Computed values

crystal & symmetry & functional & remark & top optical phonon [cm⁻¹] \\
\hline
Al4P3As & Cm & PET-MAD-S 1.6 (machine-learned potential) & without LO-TO splitting & 430 \\
InMo₃Te₃ & P6₃/m & DFT-PBE & without LO-TO splitting & 268 \\